| crystal | space group | case | functional | remark | result |
|---|---|---|---|---|---|
| amorphous HfO2 with 6.7 OH/nm² | - | HfI4 adsorbed on a full inhibitor layer of (dimethylamino)trimethylsilane (bound by SiMe3(NMe2) + H* → SiC3H9* + C2H7N; 2.5 per nm²), less one molecule per cell,, 1.19 nm² surface unit cell | transition-state theory on ωB97M-V//r²SCAN+rVV10 | not checked against measurements; it binds more strongly between the inhibitors; one patch of a glass that a learned potential made; with estimated vibrations | E_a(molecular desorption, 250 °C) in the Arrhenius rate law 1.79 eV; log10 of the molecular desorption rate constant in s⁻¹ at 150 °C -2.1; log10 of the molecular desorption rate constant in s⁻¹ at 250 °C 2.0; log10 of the molecular desorption rate constant in s⁻¹ at 350 °C 4.7 |
| niobium metal | Im-3m | substitutional Pb atom | r2SCAN meta-GGA | - | relaxation volume in a 216-site supercell 5.5 Å3; distance from the point-defect atom to the closest niobium atom 2.97 Å; Bader charge of the Pb defect atom -0.97 e |
| amorphous InGaZnO_x (In/Ga/Zn molar ratio 1/1/2) | - | In atom (bonded to 6 O at 2.06 to 2.44 Å), no defects, quench #4 | LAK on r²SCAN geometries | such values missed their lab check, which had only other elements; a learned potential made the glass | ¹¹⁵In C_Q 209 MHz |
| gas-phase dissociation Hf(EtCp)(NMe2) → Hf(NMe2) + EtCp | - | - | r²SCAN-D4//ωB97X-D3(BJ) | not checked against measurements | bond dissociation energy (BDE) at 0 K 4.10 eV |
| conversion of surface-bound cyclo[C(CHCH2)CHCHCHCH] to cyclo[C(CHCH)CHCHCHCH] by O adatoms, with OH* as co-product, on Ir(211) | - | - | RPBE//rev-vdW-DF2 | - | energy barrier measured from the isolated adsorbed reactants 1.86 eV |
| fluorinated rutile SnO2(110), with 4.7 terminal F and 4.7 bridging F per nm², after adsorbing 0.8 HF per nm² | - | reaction HF(g) → HF(surface, split or whole), 1.29 nm² cell | r²SCAN+rVV10 | not checked against measurements; sensitive to the slab's thickness | cumulative average reaction energy up to this coverage, starting from zero -0.48 eV |
| amorphous InGaZnO_x (In/Ga/Zn molar ratio 1/4/1) | - | O atom (bonded to 3 Ga; 2.74 Å from the defect) at an O vacancy holding two H (charge 0; as two H on metals; the missing O was bonded to 1 In and 2 Ga; nearest metals Ga at 2.1 Å, Ga at 2.4 Å, In at 2.5 Å, Ga at 2.9 Å and Ga at 3.3 Å) | LAK on r²SCAN geometries | such values missed their lab check; a learned potential made the glass | ¹⁷O quadrupolar coupling constant C_Q 5.13 MHz |
| amorphous InGaZnO4 | - | O atom (neighbours Zn at 1.92 Å (which has 4 O), In at 2.00 Å (4 O), In at 2.07 Å (6 O)), defect-free, quenched sample 8, 1 eV broadening, energy scale calibrated to ZnO's measured peak | LAK with a full core hole on r²SCAN geometries | such values missed their lab check; a learned potential made the glass | leading-edge position of the O K-edge XAS at σ_abs = 0.25 Mb 531.31 eV; O K-edge XAS centroid (528–548 eV) 538.52 eV; X-ray absorption peak energy E_p (O K edge, 1st of 4 peaks) 533.4 eV; energy of the 2nd of 4 peaks in the O K-edge XANES 537.4 eV; O K-edge absorption peak energy (3rd of 4 peaks) 540.2 eV; photon energy of the 4th of 4 absorption maxima at the oxygen K edge 544.9 eV |
| cubic yttrium(III) oxide | Ia-3 | O monovacancy, in the q = +2 charge state | r2SCAN meta-GGA | such values missed their lab check | O 1s binding energy shift relative to defect-free bulk in the initial-state approximation (single atom 4.0 Å from the defect centre) 0.54 eV; initial-state chemical shift of the O 1s binding energy with respect to the defect-free host, averaged over 2 atoms located 4.6 Å from the center of the defect 0.80 eV |
| gas-phase dissociative electron capture by [GaBr3(thf)] producing Br⁻ and neutral [GaBr2(thf)] | - | thf: tetrahydrofuran | ωB97M-V//ωB97X-D3(BJ) | not checked against measurements | minimum energy thermochemically required for the reaction at 0 K 0.53 eV |
| calcium difluoride | Fm-3m | [100](001) slip, glide plane in the 1.36 Å interlayer gap | r2SCAN meta-GGA | - | modulus of the Burgers vector for this slip 5.438 Å |
| N dangling-bond defect (two Si back bonds) near the nitrogen-incorporated SiO2/Si(001) interface | - | 1.9 Å into the amorphous SiO2 from interface 2, total charge 0, reaction: N-H + H′2 → N-H′ + HH′ | HSE06 hybrid DFT | one path at one site in one model; this method missed its lab check | reactant-state energy measured from the neutral passivated site and a gas-phase H2 molecule at infinite separation 0.07 eV; energy of the transition state with respect to a lone neutral passivated site and a free H2 molecule 3.68 eV; product-state energy referenced to the isolated neutral passivated defect and gaseous H2 0.07 eV |
| anatase-phase TiO2 | - | (112) layer biaxially strained by +1%, C2/c space group | r²SCAN+rVV10 | not checked against measurements | mean bond distance around Ti 1.950 Å; shortest Ti bond length 1.932 Å; effective coordination number of Ti 6; maximum atomic displacement of Ti relative to its ideal position 0.02 Å; maximum atomic displacement of O relative to its ideal position 0.02 Å |
| RuO3 adsorbed on the Al-terminated RuAl(100) surface | - | - | optB88-vdW//rev-vdW-DF2 | the same calculation in rev-vdW-DF2 missed its lab check on binding energies | harmonic ΔG_ads at 200 °C, 10 Pa -5.32 eV; harmonic ΔG_ads at 300 °C, 10 Pa -5.02 eV; harmonic ΔG_ads at 400 °C, 10 Pa -4.73 eV |
| CoSi2 | Fm-3m | (100) surface, outer planes as cut: Si2/Co/Si2/Co at depths of 0.0/1.3/2.7/4.0 Å | r²SCAN+rVV10//rev-vdW-DF2 | not checked against measurements | γ_surf (at mid-range chemical potentials) 2.28 J m⁻² |
| reaction Ti(HN(CH3)2)(N(CH3)2)(NH)* → Ti(N(CH3)2)(NH)* + HN(CH3)2* on N/Ti-terminated TiN(100) | - | - | rev-vdW-DF2 | this method puts whole depositions too far uphill | reaction energy for separately adsorbed reactants and products 0.15 eV |